First-principles data

According to rev-vdW-DF2, the elementary step Ta(CH3O)4(NH3)(ad) → Ta(CH3O)3(NH3)(ad) + CH3O(ad) on ε-TaN(10-11) terminated by N atoms (remark: the barrier may be too low, as DFT didn't follow the whole path) has a dTS(Ta-O), breaking bond of 2.76 Å, a magnitude of the TS imaginary frequency with the slab atoms held fixed of 116 cm⁻¹, a net Bader charge of the adsorbate at the transition state of -0.32 e and a zero-point vibrational energy correction to the forward reaction barrier of -0.04 eV.